Calculated properties

tetragonal Rb2InGaSe4 (I-42m) by LDA → energy of formation -0.93 eV/atom
hexagonal W6CdSnSe6 (P-6) by PET-OMat-S (machine-learned potential) → energy of formation -0.15 eV/atom
Zr2GeSiO8 (I-4) by WC → energy of formation -2.93 eV/atom
orthorhombic Sc3AlN4 (Cmmm) by SevenNet-l3i5 (machine-learned potential) → energy of formation -1.68 eV/atom
monoclinic Pd3NiGe4 (Pm) by RPBE → energy of formation -0.38 eV/atom
hexagonal WMoSe2Te2 (P-6m2) by r²SCAN+rVV10 (remark: doubtful: it includes the strain energy of another functional's geometry) → energy of formation -0.38 eV/atom
Zr2CN (Pm) by SCAN (remark: doubtful: it includes the strain energy of another functional's geometry) → energy of formation -1.39 eV/atom
rhombohedral Al2Ga2PAs3 (R3m) by PBE → energy of formation -0.46 eV/atom
rhombohedral ThB2C (R-3m) by PBEsol → energy of formation -0.56 eV/atom
Bi4SeS5, sheet by rev-vdW-DF2 (remark: doubtful: it includes the strain energy of another functional's geometry) → energy of formation -0.34 eV/atom
SiBC (P-6m2) by PET-OMat-S (machine-learned potential) → energy of formation 0.47 eV/atom
tetragonal Cd2MgSSe2 (I-4m2) by SevenNet-l3i5 (machine-learned potential) → energy of formation -0.83 eV/atom
trigonal Bi2TeSe (P3m1) by PBE+D3(BJ) → energy of formation -0.27 eV/atom
tetragonal InCuO (P-42m) by PBE → energy of formation -0.37 eV/atom
cubic Gd12Mn6Sn (Im-3) by PBE+U → energy of formation 0.04 eV/atom
orthorhombic Ag2Au2SSe (Amm2) by PW91 (remark: doubtful: it relaxed to a cell whose proportions differ from the given one's by over 8%) → energy of formation 0.08 eV/atom